Simulation summary

Formula, Symmetry, Functional, Average distance from Bi to its 2 nearest neighbors [Å], Average distance from Sb to its 2 nearest neighbors [Å]
Lu3Bi2SbO6, C2/m, r2SCAN, 2.371, 2.321